compound; symmetry; case; functional; remark; result
AlHCl* → AlH* + Cl* on Al/Ru-terminated RuAl(110); -; -; optB88-vdW//rev-vdW-DF2; the same calculation in rev-vdW-DF2 missed its lab check; intrinsic activation energy of the surface step, from the adsorbed reactant 0.80 eV
zinc-blende ZnS(110), with one H2S for each top Zn, a third of them split into SH and H; -; "surface Zn atom (bonded to 3 S, and to O of the adsorbate; 2.2 Å below the adsorbate-free surface's top heavy atom) beside reacted O3 (split into HO2 (with H from the slab, on S) and HOS (with SH from the slab, on Zn)), coverage 0.82 per nm²"; r2SCAN+rVV10; "the surface is metastable, as it has a lower form; other products may be lower"; "min. Zn-S bond distance 2.26 Å; maximum Zn–S bond length 2.35 Å; Zn–O bond length to the adsorbate 2.08 Å"
vitreous InGaZnO4; -; reaction Ga-O + HCl → Ga-Cl + H-O of one molecule with one Ga-O bond, at one 1.92 Å bond picked as typical, with the attacked Ga bonded to 5 O, and the leaving O to 1 Ga, 2 Zn and 1 In at angles of 102°, 105° and 109° to the bond, before the molecule comes; r2SCAN+rVV10; a learned potential made the glass; "Bader charge on the attacked Ga atom 1.93 e; net Bader charge on the departing O -1.27 e"
amorphous phase of In-Ga-Zn-O with 1:3:6 cation stoichiometry; -; O atom (neighbours Ga at 1.89 Å (which has 4 O), Zn at 1.93 Å (4 O), In at 2.07 Å (6 O)), non-defective cell, melt-quench realization 5, spectrum broadened by 1 eV, photon energies calibrated using the experimental ZnO peak; LAK with a full core hole on r2SCAN geometries; "not checked against measurements; a learned potential made the glass"; "peak absorption cross section at the oxygen K edge (1st peak out of 4) 0.91 Mb; cross section at the 2nd of 4 maxima in the O K-edge NEXAFS 0.92 Mb; O K-edge absorption cross section at the 3rd of 4 peaks 0.68 Mb; O K-edge absorption cross section at the 4th of 4 peaks 0.54 Mb"
amorphous phase of In-Ga-Zn-O with 2:1:1 cation stoichiometry; -; "In atom (bonded to 6 O; 3.57 Å from the defect) at interstitial H (charge -1; as H on metal; nearest metals Ga at 1.6 Å, In at 2.6 Å, Ga at 2.7 Å, Zn at 2.7 Å and Ga at 2.8 Å)"; LAK on r2SCAN geometries; "such values missed their lab check, which had only other elements; a learned potential made the glass; usually not the lowest form at this charge"; QCC C_Q for In-115 166 MHz
gaseous Sn(hmds)(OH); -; name: (bis(trimethylsilyl)amido)(hydroxo)tin; binary-encounter-Bethe (BEB) theory on Hartree-Fock orbitals with an ωB97M-V threshold; not checked against measurements; "total electron ionization cross section at 70 eV 31.0 Å²; total electron ionization cross section at 100 eV 29.9 Å²; total electron ionization cross section at 200 eV 23.4 Å²; total electron ionization cross section at 500 eV 13.5 Å²; total electron ionization cross section at 1000 eV 8.16 Å²"
interstitial-type O defect near the boundary of non-crystalline ZrO2 on non-crystalline SiO2; -; 0.4 Å inward from interface 1 in amorphous ZrO2, bonded to 1 O + 1 Zr at q = +2 and to 1 Si + 1 Zr at q = -2; HSE; "one site in one model; the glass itself may hold the carrier; includes a wider rearrangement of the stack; not converged with the cell's size; this method missed its lab check; includes rebonding"; ΔQ = (Σ m_i ΔR_i²)^½ between charge states +2 and +1 8.4 amu^½ Å
bare (111)-oriented rhodium surface; -; "surface Rh atom (bonded to 9 Rh, and to Cl of the adsorbate; level with the adsorbate-free surface's top heavy atom; one of 6 alike) beside intact adsorbed MoOCl4, surface coverage 1.01 nm⁻²"; r2SCAN ΔSCF on r2SCAN+rVV10 geometries; "its lab check passed, but had no case like this; at best metastable, as a reacted form is lower"; "BE(Rh 3d5/2) relative to the Fermi edge with single-line experimental calibration 306.86 eV; Rh 3d5/2 BE shift from the substrate signal -0.36 eV; Rh 3d5/2 BE shift from the substrate line (initial-state part only) -0.43 eV; final-state contribution to the Rh 3d5/2 core-level shift relative to the substrate peak 0.07 eV"
H-covered Si(100)-p(2×1) with all dimers doubly occupied (one H per dimer Si); -; "C atom (in C7H7O; bonded to H and 2 C; one of 5 alike) of reacted benzaldehyde (turned into C7H7O (with H from the slab, on Si)), surface coverage 0.85 nm⁻²"; r2SCAN ΔSCF on r2SCAN+rVV10 geometries; "not checked against measurements; other products may be lower"; "core-level C 1s binding-energy shift (relative to C bonded to H and 2 C in gaseous benzaldehyde, a mean over 5 such atoms) -1.64 eV; initial-state part of the C 1s shift (relative to C bonded to H and 2 C in gaseous benzaldehyde, a mean over 5 such atoms) -0.32 eV; final-state (screening) part of the C 1s shift (relative to C bonded to H and 2 C in gaseous benzaldehyde, a mean over 5 such atoms) -1.32 eV"
bilayer of GaSe-type Ga2SSe (S-Ga-Ga-Se from the bottom) on GaSe-type Ga2SSe (Se-Ga-Ga-S from the bottom) in AbbA AccA stacking; -; stacking order: bottom → top, anions: uppercase; optB86b-vdW; "not checked against measurements; sensitive to the choice of valence shells"; "energy relative to AbbA BaaB stacking 69.83 meV per unit cell; interlayer gap Δz between the interfacial atomic planes 3.743 Å"
CHNH(ads) on Ni2Al3(10-11) with Al termination; -; -; RPBE//rev-vdW-DF2; the same calculation in rev-vdW-DF2 missed its lab check; formation energy taking CH4(g), NH3(g) and H2(g) as reference states 0.89 eV
β-Si3N4(0001) (NH2: 6.0/nm², NH: 6.0/nm²); -; reaction N-H* + In(acac)3 → N-In(acac)2* + Hacac (first ligand exchange), computational cell spanning 1.50 nm^2; r2SCAN+rVV10; -; "position of the slab's highest filled level on the vacuum scale prior to the reaction step -4.24 eV; lowest unoccupied energy level of the starting slab with respect to vacuum -0.54 eV; vacuum-referenced highest occupied level of the reacted slab once any volatile product has desorbed -3.82 eV; energy of the slab's lowest unoccupied state relative to the vacuum level after reaction and removal of any gas-phase product -1.93 eV"
cubic BAs; F-43m; arsenic-on-boron antisite paired with a beryllium-for-boron substitution (As_B–Be_B), lowest formation energy configuration for each q; DD-r2SCAN; not checked against measurements; "relaxation volume in charge state +1 with the Fermi level at the valence band maximum 22.0 Å^3; relaxation volume ΔV_rel of the +1 charge state, Fermi energy at the conduction band edge 21.0 Å^3; biaxial strain coefficient of the defect formation energy ((001) plane, tensile positive), lowest value over all orientations, charge state +1, Fermi energy at the valence-band edge -311 meV/%; (dE_f/dε_∥)_max over orientations, (001) biaxial strain, tension positive, q = +1, E_F = E_VBM -296 meV/%; lowest slope of formation energy vs. tensile strain among defect orientations, uniaxial stress along [110], charge +1, Fermi level at the valence band maximum -155 meV/%; max. dE_f/dε over orientations (uniaxial stress ∥ [110], tensile ε > 0, q = +1, E_F = E_VBM) -138 meV/%"
zinc-blende InP; -; oxygen-for-phosphorus substitution paired with hydrogen in an interstitial position (O_P–H_i), defect charge +1, electron spin 1/2, point symmetry close to C_3v; PBEsol on HSE06 geometries; this charge is never the stable one; "total spin-up minus spin-down population of the H atoms 0.22 electrons; total spin-up minus spin-down population of the In atoms 0.37 electrons; total spin-up minus spin-down population of the O atoms 0.06 electrons; total spin-up minus spin-down population of the P atoms 0.35 electrons"
bare Ir(111); -; ordered monolayer of the thiol C10H5F17S (R-SH → RS* + ½ H2, R = 1H,1H,2H,2H-perfluorodecyl), 2.62 molecules per nm², 1 per cell; optB88-vdW on rev-vdW-DF2 geometries; "not checked against measurements; noisy by about 0.05 eV"; WF of the uncoated surface 5.78 eV
polar orthorhombic HfO2 (space group Pca2_1) with 12.5% of the cations replaced by Gd and 6.25% of the anions replaced by F; -; stress-free, one SQS (Hf28Gd4O60F4), homogeneous switching, polar layers become spacers and spacers become polar; LDA; "the same calculation in r2SCAN+rVV10 missed its lab check; another path to the same state is lower; real films switch at far lower fields"; "intrinsic coercive field for forward switching, from the steepest slope of the energy path 23.4 MV/cm; E_c (intrinsic, max. path slope, backward) 12.0 MV/cm"
cubic In2O3; -; technetium-for-indium substitution (Tc_In), charge +1, spin 3/2, on the In site with 6 O at a mean 2.18 Å, about S6 symmetry, nucleus: Tc with 6 O at 2.04 Å, part of the defect and with the most spin; HSE; not checked against measurements; "⁹⁹Tc nuclear quadrupole coupling constant (NQCC), eQV_zz/h -17.7 MHz; asymmetry parameter η 0.00"
free-standing (100)-cut membrane of rutile-structured TiO2 (P42/mnm) comprising 6 cationic layers; -; p(2×2), 1 × (3 O → 2 N) per face per 54 Å² cell; r2SCAN on r2SCAN+rVV10 geometries; not checked against measurements; "surface energy per unit area (mean of both faces, relative to the crystal and free NH3 and H2O at 0 K) 2.35 J m⁻²; E_sub per 2 N replacing 3 O (bare film reference, NH3 source, H2O by-product, negative if favorable) 4.846 eV; absolute value of the vacuum-level discontinuity across the film 0.05 eV"
near-interface In_Hf in an a-HfO2/a-InGa3Zn2O8 stack; -; d = 5.7 Å from interface 2 into a-HfO2, local coordination 7 × O; r²SCAN; "one site in one model; the glass itself may hold the carrier; includes a wider rearrangement of the stack; involves a charge at which the stack's own anions bond to each other; not converged with the cell's size; the same calculation in HSE06 missed its lab check"; (+1/-1) charge transition level above the VBM of amorphous InGa3Zn2O8 0.09 eV
the aqueous cleavage of the Si-N bond of SiF3-NHSi(OH)3 (a cluster model of silicon nitride) by H3PO4; -; 3 further explicit waters, etchant at 1 mol/L, associative path; r2SCAN-D4/SMD//B3LYP-D4; this method missed its lab check; "relative Gibbs energy of the pre-reactive complex (25 °C, separated reactants as zero) 12.5 kJ/mol; G(first intermediate, adduct) − G(separated reactants) at 25 °C -5.4 kJ/mol; relative Gibbs energy of TS2 (hydrogen transfer, 25 °C, separated reactants as zero) 20.4 kJ/mol; Gibbs free energy change from the separated reactants to the second intermediate, an adduct, at 25 °C -24.5 kJ/mol; ΔG‡ for Si-O bond formation via TS3 measured from the separated reactants at 25 °C 1.7 kJ/mol; G_rel of the 3rd intermediate (adduct, T = 25 °C, zero at isolated reactants) -36.2 kJ/mol"
Al3Hf; I4/mmm; free-standing 0.48 nm diameter [110] nanowire, tI8 D0₂₂ lattice, 6 atoms per period along the axis, as Al4Hf2; RPBE on rescaled r2SCAN geometries; "this method missed its lab check on elements' work functions; partly reconstructed from the ideal cut"; electron work function 3.96 eV
WN; Pm-3m; rhodium-for-nitrogen substitution (Rh_N), element-rich limits at μ_i = μ_i(pure element) or where a vacancy formation energy reaches zero, other compounds neglected; RPBE on r2SCAN geometries; not checked against measurements; "defect formation energy of dissolved Rh, W-rich chemical potentials, bulk Rh reference 2.73 eV; defect formation energy of dissolved Rh, N-rich chemical potentials, bulk Rh reference 3.21 eV"
amorphous SiO2 with one OH group to six Si (modelled as Si36O75H6); -; reaction Si-O + HBr → Si-Br + H-O of one molecule with one Si-O bond, at one 1.61 Å bond picked for a low product, with the attacked Si bonded to 4 O, and the leaving O to 2 Si at an angle of 141° to the bond; transition-state theory on r2SCAN+rVV10; "not checked against measurements; the glass is a bond-switching model; may be several orders of magnitude too high; rough, as the saddle's unstable mode wasn't resolved; no tunnelling or back reaction"; "log10 rate coefficient (s⁻¹, molecule already at the bond, 25 °C) -8.5; reaction rate per bond at 25 °C in equilibrium with a gas reservoir at 1 bar (log10 of the value in s⁻¹) -13.6"
Ga7AlAs8; F-43m; potassium in an interstitial position (K_i), ordered phase of the alloy; DD-RSH-CAM + a hydrogenic model with r2SCAN's band mass; "a lower state may be missing; spin-orbit coupling matters here, and is left out; this method missed its lab check"; "(+/0) donor level above the valence band 1.71 eV; donor ionization energy (+/0) 0.00 eV"